## SnSi2Ge3 [P3m1], under biaxial strain of +0.5% in the (0001) plane
DFT (r2SCAN) results
strain energy: 0.544 meV per atom
average in-plane stress (σxx + σyy)/2 (tensile > 0): 0.833 GPa

## cubic diamond (C), under biaxial strain of +2% in the (001) plane
DFT (r2SCAN) results
strain energy: 15.93 meV per atom
average in-plane stress (σxx + σyy)/2 (tensile > 0): 22.31 GPa

## SiO2 [Imma], under biaxial strain of -0.8% in the (100) plane
Tersoff (force field) results
strain energy: 0.921 meV per atom
average in-plane stress (σxx + σyy)/2 (tensile > 0): -0.935 GPa

## 8H-SiC [P6_3mc], uniaxial [1-100] strain of +1.6%
PET-MAD-S 1.6+D3(BJ) (machine-learned potential) results
strain energy: 3.588 meV per atom
uniaxial stress (tension positive): 6.883 GPa

## stannite Cu2ZnGeTe4, under biaxial strain of -1% in the (100) plane
PET-OMat-S (machine-learned potential) results
strain energy: 1.157 meV per atom
average in-plane stress (σxx + σyy)/2 (tensile > 0): -0.649 GPa

## SnO [Pmn2_1], +2.25% shear, axes [001] and [100]
PBE+D3(BJ) results
strain energy: 0.701 meV per atom
shear stress σs: 0.536 GPa

## ordered SrHf0.5Zr0.5O3 [P4/mcc], under biaxial strain of +1.5% in the (001) plane
SevenNet-l3i5 (machine-learned potential) results
strain energy: 5.441 meV per atom
average in-plane stress (σxx + σyy)/2 (tensile > 0): 4.026 GPa

## hexagonal close-packed Tm, uniaxial ε_[11-20] = -3%, ε⊥ = 0
PET-OMat-S (machine-learned potential) results
strain energy: 6.184 meV per atom
uniaxial stress (tension positive): -2.251 GPa

## Ba3C [P63/mcm], +1% biaxial strain in the (0001) plane
PET-OMat-S (machine-learned potential) results
strain energy: 0.765 meV per atom
average in-plane stress (σxx + σyy)/2 (tensile > 0): 0.188 GPa

## K2TlInO2Se2 [Pmm2], +3.6% shear, axes [100] and [001]
PET-OMat-S (machine-learned potential) results
strain energy: 0.631 meV per atom
shear stress σs: 0.198 GPa

## Ba2Zr2N3F3 [P4mm], under biaxial strain of -0.5% in the (001) plane
PET-OMAD-S (machine-learned potential) results
strain energy: 0.632 meV per atom
average in-plane stress (σxx + σyy)/2 (tensile > 0): -1.171 GPa

## LaPd2 [P6/mmm], under biaxial strain of -2% in the (0001) plane
PET-OMat-S (machine-learned potential) results
strain energy: 10.21 meV per atom
average in-plane stress (σxx + σyy)/2 (tensile > 0): -3.762 GPa